Simulation summary

formula	case	theory	remark	transition level above valence band of β-Ga2O3 (+2/+1) [eV]	transition level above valence band of β-Ga2O3 (+1/0) [eV]
O monovacancy close to the am-Al₂O₃/beta-Ga₂O₃(2̄01) heterointerface	depth 3.3 Å in β-Ga₂O₃ (from interface 1)	HSE06 hybrid DFT	one site in one model; a metastable level; this method missed its lab check	3.26	2.86